Computed values

At the r²SCAN level, triclinic Na₇SrAl₈O₁₅N (space group P1) shows a shear modulus μ of 46 GPa and a Young modulus of 117 GPa.

At the r²SCAN level, Ba3Co4Al17 (space group Cmmm) shows a shear modulus μ of 53 GPa and a Young modulus of 127 GPa.

According to r²SCAN, trigonal Sc₈B₈N₃Br (space group P3m1) has a shear modulus μ of 152 GPa and a Young modulus of 352 GPa.

According to r2SCAN+U, triclinic Ca₄V₂O₉ (space group P1̄) has a shear modulus μ of 27 GPa and a Young modulus of 72 GPa.

At the r2SCAN+rVV10 level, tetragonal Sr₈PtBi₅ (space group I4̄) shows a shear modulus μ of 14 GPa and a Young modulus of 36 GPa.

According to r2SCAN+U, cubic Cu₃Mn₂Ta₂O₁₂ (space group Pn3̄) has a shear modulus μ of 124 GPa and a Young modulus of 316 GPa.

At the r2SCAN+rVV10 level, tetragonal AuIn₃As₂Te₂ (space group P4̄m2) shows a shear modulus μ of 20 GPa and a Young modulus of 53 GPa.

According to r²SCAN, triclinic V₁₃O₁₄ (space group P1̄) has a shear modulus μ of 85 GPa and a Young modulus of 221 GPa.